Simulation summary

crystal; symmetry; case; functional; result
MgCd₃HgTe₅; Cm; (010) face, t_film = 4.6 Å; rMS-RPBEl; electron affinity 3.20 eV
Mo₂Ru₂CN; Pm; V_{Mo}⁰ (next to 2 C and 1 N), pure-element reservoirs, 36-atom supercell; r²SCAN; formation energy 2.48 eV